Calculated properties

Task: estimate the harmonic transition-state theory on rev-vdW-DF2 result for the reaction Ru(PhEt)* → Ru(cyclo[C(CHCH3)CHCHCHCHCH])* + H* on Ru(10-11) (PhEt: ethylbenzene) (remark: this method missed its lab check on barriers; an adsorbate's ring lies on the surface, and has nearly left its metal).
Answer: log10 of the site-normalized backward rate constant in s⁻¹ at unit coverages, 300 °C 0.9